Computed values

At the r²SCAN+rVV10 level, the reaction Ta-N + H2 → Ta-H + H-N of one molecule with one Ta-N bond in amorphous Ta3N5 (at one 2.2 Å bond picked for a low transition state and for a low product, with the attacked Ta bonded to 6 N, and the leaving N to 3 Ta at angles of 94° and 172° to the bond, in the product) (remark: a learned potential made the glass; other bonds change too; the attacked bond doesn't fully break) shows a QTAIM charge of the attacked Ta center of 2.56 e, a QTAIM charge of the leaving N atom of -1.46 e, a Bader charge q of the attacking H from the incoming molecule of -0.46 e and a Bader charge of the transferred hydrogen of 0.37 e.